1. Cu2HgSnS2Se2 [P1]: r2SCAN meta-GGA reflectance R at λ = 589 nm 29.67 %, n at 589 nm 2.984, extinction coefficient k at 589 nm 1.049, n at 193 nm 2.071, extinction coefficient k at 193 nm 1.620